Within ωB97M-V without VV10//ωB97X-D3(BJ), gaseous Re(O)Me (name: methyloxorhenium) is found to have a dipole moment of 2.73 D. gaseous InMe3 was studied in PBE0-D3(BJ), where its dipole moment equals 0.01 D, its HOMO energy equals -7.01 eV, its theoretical HOMO-LUMO gap equals 6.14 eV, its zero-point energy equals 276.3 kJ/mol, its standard entropy at 298 K equals 379 J/(mol K) and its harmonic wavenumber of the strongest infrared band equals 732 cm-1. gaseous Mo(NtBu)H2 (name: (tert-butylimido)dihydridomolybdenum) was studied in ωB97M-V without VV10//ωB97X-D3(BJ), where its dipole moment equals 2.00 D. Within scalar-relativistic r2SCAN, a free pair of neutral arsenic and mercury atoms (lowest electronic state found, positive if the Hg end is positive) is found to have a dipole moment (1.4 Å apart) of 0.99 D, a dipole moment (1.5 Å apart) of 1.30 D, a dipole moment (1.6 Å apart) of 1.57 D, a dipole moment (1.8 Å apart) of 2.02 D, a dipole moment (2 Å apart) of 2.38 D and a dipole moment (2.2 Å apart) of -0.19 D. Within ωB97M-V without VV10//ωB97X-D3(BJ), gaseous BCl(OEt) (name: chloro(ethoxo)boron) is found to have a dipole moment of 2.79 D. gaseous IrCp(C2H4)(CO) (name: carbonyl(cyclopentadienyl)(ethylene)iridium) was studied in ωB97M-V without VV10//ωB97X-D3(BJ), where its dipole moment equals 2.84 D. gaseous TiCl3I was studied in ωB97X-D3(BJ), where its dipole moment equals 0.55 D. Within PBE0-D3(BJ), gaseous CH3C(CH2)NH2 is found to have a dipole moment of 1.51 D, a HOMO energy of -5.95 eV, a theoretical HOMO-LUMO gap of 5.69 eV, a zero-point energy of 255.4 kJ/mol and a standard entropy at 298 K of 297 J/(mol K). Within PBE0-D3(BJ), gaseous NiCl2(NH3) is found to have a dipole moment of 5.32 D, a HOMO energy of -7.82 eV, a theoretical HOMO-LUMO gap of 4.50 eV, a zero-point energy of 107.6 kJ/mol, a standard entropy at 298 K of 357 J/(mol K) and a harmonic wavenumber of the strongest infrared band of 1218 cm-1. gaseous BaF2 (name: barium difluoride) was studied in ωB97M-V without VV10//ωB97X-D3(BJ), where its dipole moment equals 6.66 D. Within PBE0-D3(BJ), gaseous IrF4 is found to have a dipole moment of 0.00 D, a HOMO energy of -10.01 eV, a theoretical HOMO-LUMO gap of 4.21 eV, a zero-point energy of 23.8 kJ/mol and a standard entropy at 298 K of 332 J/(mol K). gaseous HfH3 (name: hafnium trihydride) was studied in ωB97M-V without VV10//ωB97X-D3(BJ), where its dipole moment equals 0.63 D. Within scalar-relativistic r2SCAN, an isolated pair of neutral Ba and Lu atoms (lowest electronic state found, positive if the Lu end is positive) is found to have a dipole moment (2.6 Å apart) of -5.80 D and a dipole moment (2.8 Å apart) of -5.17 D. a free pair of neutral zinc and germanium atoms (lowest electronic state found, positive if the Ge end is positive) was studied in scalar-relativistic r2SCAN, where its dipole moment (0.6 Å apart) equals 0.99 D, its dipole moment (0.7 Å apart) equals 0.55 D, its dipole moment (0.8 Å apart) equals -0.24 D, its dipole moment (0.9 Å apart) equals 0.18 D, its dipole moment (1 Å apart) equals 0.01 D and its dipole moment (1.1 Å apart) equals 0.40 D. Within ωB97M-V without VV10//ωB97X-D3(BJ), gaseous HfCl4(PH3) (name: tetrachloro(phosphine)hafnium) is found to have a dipole moment of 4.53 D. Within rev-vdW-DF2, gaseous MoF5, the monomer of Mo4F20 (from the crystal with space group C2/m, 1 formula unit per primitive cell) is found to have a dipole moment of 0.63 D and a lowest harmonic wavenumber of 71 cm-1.